Computed values

Task: estimate the DD-r2SCAN result for interstitial C in monoclinic HfO2 (P21/c) (net spin 1 μB at charge +3 and 0 μB at charge +2, in a metastable form at charge +3) (remark: one charge is never the lowest (negative U); such values missed their lab check).
Answer: vertical photoluminescence energy for electron capture at charge +3 3.56 eV